When Ti substituting for Zr (8-fold site) in MnZr5Sb3 in P63/mcm, #193 (1 in 20) is calculated with DFT (PBEsol), the density of states within about 0.4 eV of the Fermi level is 0.773 states/eV per atom.